| Crystal | Symmetry | System | Theory | Remark | Result |
|---|---|---|---|---|---|
| CdZn$_2$O$_3$ | Imm2, no. 44 | - | GGA-PBEsol | - | volume per atom 13.1 Å³ per atom |
| α-aluminium | - | (001) face, 8.0 Å thick layer | GGA-PBEsol | doubtful | mean density of states in a window of roughly ±0.2 eV centred on E$_F$ 0.474 states/eV per atom |
| SnSi$_3$Ge$_4$ | P3m1, no. 156 | Ge-site Bi (BiGe) (site 3 of 4), site fraction 1/16 | GGA-PBEsol | - | a 4.055 Å; lattice parameter c 13.29 Å; average bond length at the dopant site (4 nearest neighbors) 2.690 Å; volume change per atom 2.316 % |
| Cu (copper) | Fm$\bar{3}$m, no. 225 | (111) face, 16.8 Å thick layer | GGA-PBEsol | - | mean density of states in a window of roughly ±0.2 eV centred on E$_F$ 0.296 states/eV per atom |